Calculated properties

| Crystal | Space group | System | Method | Magnetic moment [μ_B/atom] |
|---|---|---|---|---|
| PtCo | - | (001)-oriented slab, thickness ≈ 9 Å, indexed as {10-10} in the underlying hexagonal cell, Rh substituted for the outermost Pt | PBEsol | 1.34 |
| Mn2P2As3Cl3 | P31m, #157 | - | r²SCAN+rVV10 | 0.89 |